formula & system & method & remark & E$_a$ from the adsorbed state [eV] & E$_{TS}$ relative to the separated reactants [eV] \\
\hline
methyl-functionalized amorphous SiO$_2$ (model of SiOCH) with 2.8 Si-CH$_3$/nm² and 1.4 OH/nm² & reaction O-H* + Ta(NMe2)5 → O-Ta(NMe2)4* + HNMe2 (Ta(NMe2)5 = pentakis(dimethylamido)tantalum), lateral cell area: 1.45 nm² & ωB97M-V//r2SCAN+rVV10 & r2SCAN+rVV10 missed its lab check on barriers; one patch of a glass that a learned potential made; the slab may have a lower form & 0.13 & -0.85 \\